Q: What does r2SCAN+U give for MnGeTeO6 (P312)?
A: The mean on site force constant (Mn) is 99 N/m, the mean on site force constant (Ge) is 440 N/m, the mean on site force constant (Te) is 777 N/m and the mean on site force constant (O) is 256 N/m.

Q: What does DFT-r2SCAN give for ZrSrGeO5 (C2/c)?
A: The mean on site force constant (Sr) is 115 N/m, the mean on site force constant (Zr) is 359 N/m, the mean on site force constant (Ge) is 569 N/m and the mean on site force constant (O) is 225 N/m.

Task: estimate the r2SCAN+U result for V3Mn2O8 (C2/m).
Answer: mean on site force constant (Mn) 120 N/m, mean on site force constant (V) 359 N/m and mean on site force constant (O) 208 N/m

Q: What does DFT-r2SCAN give for HgSrO2 (R-3m)?
A: The mean on site force constant (Sr) is 119 N/m, the mean on site force constant (Hg) is 255 N/m and the mean on site force constant (O) is 168 N/m.